- trigonal Ca2PbI6 [P-31m], point defect I_i^{0}, 27-atom cell, from the pure elements: rVV10 (remark: doubtful) formation energy E_f 1.31 eV
- triclinic Ba2Ag2Se3 [P-1], point defect Va_Ag^{0} (site 2 of 2), 28-atom cell, from the pure elements: PBEsol formation energy E_f 0.80 eV
- tetragonal Sc2CrPt9 [P4/mmm], point defect Va_Pt^{0} (site 1 of 4), 24-atom cell, from the pure elements: r²SCAN+rVV10 (remark: doubtful: it includes the strain energy of another functional's geometry) formation energy E_f 2.23 eV
- monoclinic Cd2HgZn3Te6 [Pm], point defect Va_Te^{0} (site 6 of 6), 24-atom cell, from the pure elements: N12 (remark: doubtful: it includes the strain energy of another functional's geometry) formation energy E_f 1.64 eV
- trigonal Hf2PtS6 [P-3m1], point defect Va_Hf^{0}, 36-atom cell, from the pure elements: OFR2 (remark: doubtful: it includes the strain energy of another functional's geometry) formation energy E_f 9.13 eV
- tetragonal Ba2AgIn7 [P-4m2], point defect Va_In^{0} (site 3 of 5), 30-atom cell, from the pure elements: r²SCAN+SOC (remark: doubtful: it includes the strain energy of another functional's geometry) formation energy E_f 0.81 eV
- Sc2MnNi2 [C2/m], neutral Mn vacancy, 30-atom cell, from the pure elements: MACE-MPA-0 (machine-learned potential) formation energy E_f 1.25 eV
- hexagonal Hf6MnSn2 [P-62m], point defect Va_Hf^{0} (13-fold site), 27-atom cell, from the pure elements: MACE-MPA-0 (machine-learned potential) (remark: doubtful: it relaxed to a cell whose proportions differ from the given one's by over 8%) formation energy E_f 2.20 eV
- cubic LaCu5 [F-43m], point defect Va_Cu^{0} (16-fold site), 24-atom cell, La-rich: HSE06 (remark: doubtful: it includes the strain energy of another functional's geometry) formation energy E_f 0.82 eV
- cubic ScRhZn4 [F-43m], point defect Zn_Rh^{0}, 24-atom cell, from the pure elements: r2SCAN formation energy E_f 3.01 eV
- NbRh2Zn [I4/mmm], neutral Rh-on-Nb antisite, 32-atom cell, from the pure elements: PBEsol formation energy E_f 1.40 eV
- tetragonal Rb2MnCl5Br [I4mm], point defect Cl_Br^{0}, 36-atom cell, from the pure elements: vdW-DF2 (remark: doubtful: it includes the strain energy of another functional's geometry) formation energy E_f -0.46 eV
- tetragonal Fe2RhNi9 [P4/mmm], point defect Va_Ni^{0} (site 1 of 4), 48-atom cell, from the pure elements: PET-OMat-S (machine-learned potential) formation energy E_f 1.40 eV
- monoclinic Ge4Bi3InTe10 [Pm], point defect Va_Ge^{0} (site 2 of 4), 36-atom cell, from the pure elements: MACE-MPA-0 (machine-learned potential) (remark: doubtful: it includes the strain energy of another functional's geometry) formation energy E_f 0.86 eV
- rhombohedral TlTaF6 [R-3], point defect Va_Tl^{0}, 32-atom cell, from the pure elements: r2SCAN (remark: doubtful: it includes the strain energy of another functional's geometry) formation energy E_f 4.75 eV
- trigonal ordered Zr0.75Ti0.25As [P3m1], point defect Va_Zr^{0} (site 2 of 3), 32-atom cell, from the pure elements: vdW-DF-cx (remark: doubtful: it includes the strain energy of another functional's geometry) formation energy E_f 3.00 eV